DFT results

orthorhombic Rb2PtSe2 (Immm), (100) biaxial strain, ε = +1.2%
functional: SOGGA
volume: 28.9 Å³/atom

tetragonal ordered Ge0.5Sn0.5Se (P4/mmm)
functional: DFT (r2SCAN)
volume: 24.8 Å³/atom

trigonal BaLaAu2Zn2 (P-3m1)
functional: DFT-PBEsol
volume: 24.6 Å³/atom

orthorhombic Ca2AsSb2 (Immm)
functional: hybrid DFT (HSE06)
volume: 27.2 Å³/atom

monoclinic K2ScInO4 (P2/m)
functional: r2SCAN+D3(BJ)
volume: 13.9 Å³/atom

monoclinic In3AlP3As (Cm)
functional: hybrid DFT (HSE06)
volume: 24.9 Å³/atom

rhombohedral BeZn4S4Se (R3m)
functional: MACE-MPA-0 (machine-learned potential)
volume: 19.8 Å³/atom

tetragonal CuBS2 (I-42d), (110) biaxial strain, ε = +3%
functional: PET-OMat-S (machine-learned potential)
volume: 14.8 Å³/atom